Simulation summary

* V2O3 in Pbcn, double counting: following, kelvin: 600: r²SCAN+DMFT at 600 K share of the density of states projected onto magnetic ions at the poorer gap edge in dynamical mean-field theory (0 if there is no gap or a wide band sets it) 91 %
* CoNi6Ga in R-3m: r2SCAN shear modulus G 94 GPa, Young's modulus 247 GPa
* PbNaCs$_{4}$NS$_{3}$ in #2: r2SCAN calculated E$_{g}$ 1.09 eV
* GaRuO4 in Cmmm: HSE06 calculated E$_{g}$ 1.22 eV
* Cs$_{6}$O$_{4}$N$_{10}$ in #167: r²SCAN+rVV10 crystal density 3.69 g/cm3, energy above the convex hull of competing phases 72 meV/atom, E$_{coh}$ 3.78 eV atom⁻¹
* Ti5Cu8Ga3 in Pm-3m: r2SCAN mean atomic volume 13.6 Å3/atom
* VAgF$_{5}$ in #15: r²SCAN+U mean atomic volume 14.7 Å3/atom
* β-CrHgO$_{4}$, (112) facet: G₀W₀@r²SCAN, with the vacuum from r²SCAN ionization energy (G0W0) 7.92 eV, G0W0 electron affinity 4.94 eV
* SrMoFe in Cmcm: r2SCAN crystal density 4.66 g/cm3, energy above the convex hull of competing phases 200 meV/atom, E$_{coh}$ 3.83 eV atom⁻¹, D(E$_{F}$) 0.72 per eV per atom
* Ru$_{3}$MgSb$_{3}$ in #81: r²SCAN+rVV10 ΔH$_{f}$ -0.07 eV atom⁻¹
* Sn$_{2}$MgP$_{2}$ in #166: r²SCAN+rVV10 crystal density 4.88 g/cm3, E$_{coh}$ 3.44 eV atom⁻¹, D(E$_{F}$) 0.23 per eV per atom
* GeSiH$_{2}$ in #198: r2SCAN crystal density 2.70 g/cm3, energy above the convex hull of competing phases 98 meV/atom, E$_{coh}$ 3.21 eV atom⁻¹